Cd2TiGeO6 (R3, No. 146) / MACE-MPA-0 (machine-learned potential) / B_0: 144 GPa
Li7Ge2 (Cmmm, No. 65) / PBE / elastic Debye temperature θ_D: 445.3 K
VPt3Se8 (P-3m1), -2% uniaxial strain along [1-100] / PBE+D3(BJ) / magnetization M: 0.14 μB per atom
CaPd2Si2 (I4/mmm, No. 139) / PBE / calculated VBM–CBM gap: 0.00 eV
TiVC2 (P4/mmm, No. 123) / PET-OMat-S (machine-learned potential) (remark: without LO-TO splitting) / ω_max(Γ): 672 cm^-1
zinc oxide (P6_3/mmc, No. 194) / PBEsol+U (remark: doubtful: it includes the strain energy of another functional's geometry) / energy difference ΔE with respect to the wurtzite phase: 287.7 meV per atom
Li2TaNbS6 (R3) / SevenNet-0 (machine-learned potential) / mean atomic volume: 20.7 A^3/atom
Hf4Zr3Sn (Pmm2, No. 25), -1.5% [010] uniaxial strain / PBE / mean atomic volume: 22.6 A^3/atom
cubic perovskite strontium stannate, under uniaxial strain of +2% in the [111] direction, other dimensions fixed / TPSS / electron band mass: 0.18 m₀
L10 NiCu (P4/mmm, No. 123), (001) in-plane biaxial strain of -0.8% / r2SCAN (remark: doubtful) / near-Fermi-level density of states (DOS, window half-width ≈ 0.2 eV): 1.014 states/eV per atom
BAl2N3 (P3m1, No. 156), at 12 GPa / HSE06@PBE / calculated VBM–CBM gap: 4.35 eV
Cd3BiPAs2 (P-6m2, No. 187) / PET-MAD-S 1.6 (machine-learned potential) / formation energy: 0.06 eV per atom
GeSi7 (Cm, No. 8), at 0.5 GPa / PET-MAD-S 1.6 (machine-learned potential) (remark: without LO-TO splitting) / ω_max(Γ): 507 cm^-1
SbAl2PAs2 (Imm2) / PET-MAD-S 1.6 (machine-learned potential) / mean atomic volume: 25.4 A^3/atom
In6AlBN2P6 (Imm2, No. 44), +2.25% [010] uniaxial strain / PBE / unit-cell parameter a: 7.725 angstrom / b lattice parameter: 7.985 angstrom / lattice parameter c: 10.92 angstrom / D_calc: 4.636 g/cm3 / average nearest-neighbor distance ⟨d_NN⟩: 2.187 angstrom / shortest bond length from N to its first coordination sphere: 2.208 angstrom
NaZnHBr2 (Pmmm, No. 47) / WC / electron band mass: 0.69 m₀